## Y3PN5 [I4/mcm, #140]
r2SCAN results
Δa/a (%) per 1% ΔV/V: 0.38
linear strain along c (%) per 1% increase in volume: 0.23